Computed values

Q: What does r2SCAN give for Er₂EuS₄ [Pnma]?
A: The largest sphere-integrated spin magnetic moment (Er 4f moments omitted) is 6.84 μB and the energy of the most stable non-altermagnetic spin configuration with respect to the most stable altermagnetic one is -0.4 meV per magnetic atom.